DFT results

compound & space group & system & theory & remark & magnetization M [Bohr magnetons per atom] & observed \\
\hline
TiAg5 & P4/mmm & on the lattice of ZrAg5 & SCAN & - & 0.23 & - \\
CrPb2O4 & I4/mmm, no. 139 & - & HISS & - & 0.29 & - \\
Co4Fe & R-3m, no. 166 & on the lattice of IrCo4 & HSE06 hybrid DFT & - & 2.24 & unstrained Fe0.2Co0.8 (alloy): saturation moment per atom 1.95 μB \\
InCrAg2O4 & C2/m, no. 12 & - & TM & not the ground state & 0.00 & - \\